First-principles data

Formula & Space group & Case & Method & Remark & Result \\
\hline
corundum (Al$_2$O$_3$) & - & substitutional Te impurity at the O site (Te$_\text{O}$), net spin moment: 1 μB for charge +3, 0 μB for charge +2, metastable defect configuration for charge +2 & r2SCAN & one charge is never the lowest (negative U); such values missed their lab check & lattice relaxation energy in charge state +3, starting from the relaxed structure of charge state +2 1.45 eV; Huang-Rhys parameter for charge state +3, from the relaxed geometry of charge state +2 35; ħω_eff, charge state q = +3, along the +3/+2 configuration coordinate 33 meV; lattice relaxation energy in charge state +2, starting from the relaxed structure of charge state +3 1.48 eV; Huang-Rhys parameter for charge state +2, from the relaxed geometry of charge state +3 40; ħω_eff, charge state q = +2, along the +3/+2 configuration coordinate 30 meV \\
Si & - & Sn–N complex (Sn$_\text{Si}$–N$_\text{Si}$), μ$_{tot}$(q = +1) = 0 μB, μ$_{tot}$(q = 0) = 1 μB & HSE06 & such values missed their lab check & lattice relaxation energy in charge state +1, starting from the relaxed structure of charge state 0 0.34 eV; Huang-Rhys parameter for charge state +1, from the relaxed geometry of charge state 0 12; ħω_eff, charge state q = +1, along the +1/0 configuration coordinate 28 meV; lattice relaxation energy in charge state 0, starting from the relaxed structure of charge state +1 0.11 eV; Huang-Rhys parameter for charge state 0, from the relaxed geometry of charge state +1 6.1; ħω_eff, charge state q = 0, along the +1/0 configuration coordinate 18 meV \\
zinc-blende GaAs & F-43m & Si on As's site next to a vacancy of As, net spin 0 μB at charge 0 and 1 μB at charge -1 & r2SCAN & one charge is never the lowest (negative U); such values missed their lab check & lattice relaxation energy in charge state 0, starting from the relaxed structure of charge state -1 0.35 eV; Huang-Rhys parameter for charge state 0, from the relaxed geometry of charge state -1 30; ħω_eff, charge state q = 0, along the 0/-1 configuration coordinate 11 meV; lattice relaxation energy in charge state -1, starting from the relaxed structure of charge state 0 0.46 eV; Huang-Rhys parameter for charge state -1, from the relaxed geometry of charge state 0 37; ħω_eff, charge state q = -1, along the 0/-1 configuration coordinate 12 meV \\
beta-Ga$_2$O$_3$ & - & vacancy–F complex (v$_\text{Ga}$–F$_\text{O}$), Ga site with 4 O neighbours at a mean 1.84 Å and O site with 3 Ga neighbours at a mean 1.91 Å, magnetic moment 1 μ_B at q = -1 and 0 μ_B at q = -2, metastable configuration at q = -1 & HSE06 & such values missed their lab check & lattice relaxation energy in charge state -1, starting from the relaxed structure of charge state -2 1.08 eV; Huang-Rhys parameter for charge state -1, from the relaxed geometry of charge state -2 26; ħω_eff, charge state q = -1, along the -1/-2 configuration coordinate 35 meV; lattice relaxation energy in charge state -2, starting from the relaxed structure of charge state -1 1.35 eV; Huang-Rhys parameter for charge state -2, from the relaxed geometry of charge state -1 30; ħω_eff, charge state q = -2, along the -1/-2 configuration coordinate 40 meV \\